Calculated properties

r2SCAN meta-GGA gives NaGaCl3Br (P1) a cell volume per atom of 30.0 Å3/atom. PET-OMAD-S (machine-learned potential) predicts that Au3BiS4 (C2/m) has a cell volume per atom of 20.3 Å3/atom. r2SCAN-L predicts that PbTe2 (I4/mcm) has a cell volume per atom of 34.0 Å3/atom. HSE06 hybrid DFT gives Au4CuBi4 (I-42m) a cell volume per atom of 24.1 Å3/atom.